First-principles data

crystal  space group  functional  E_form [eV per atom]
BaAlBTiO₆  R3, No. 146  DFT-PBE  -2.85